DFT results

Task: estimate the GGA-PBE result for ZnSnO3 (zinc tin trioxide) (space group C2/m).
Answer: shortest distance between two atoms 1.936 Å

Q: What does GGA-PBEsol give for TaAs2 (tantalum diarsenide) (space group C2/m)?
A: The shortest distance between two atoms is 2.442 Å.

Q: What does GGA-PBEsol give for Sb2SeTe2 (space group C2/m)?
A: The shortest distance between two atoms is 2.774 Å.

Task: estimate the GGA-PBEsol result for Ni3Zn2Sn2 (space group C2/m).
Answer: shortest distance between two atoms 2.414 Å

Q: What does GGA-PBE give for monoclinic hafnium(IV) oxide (space group P21/c)?
A: The shortest distance between two atoms is 2.054 Å.

Task: estimate the GGA-PBEsol result for ordered PdGe0.5Si0.5 (space group P21).
Answer: shortest distance between two atoms 2.432 Å

Task: estimate the GGA-PBE result for ordered GeS0.2Te0.8 (space group Cm).
Answer: shortest distance between two atoms 2.484 Å

Task: estimate the DFT-LDA result for TiO2(B) (space group C2/m).
Answer: shortest distance between two atoms 1.754 Å